HSE12s run on Hf2TiTe9 (P-1) (remark: doubtful: it includes the strain energy of another functional's geometry) finished: formation energy referenced to the P21/m phases of HfTe3 and TiTe3 = 5.878 meV/atom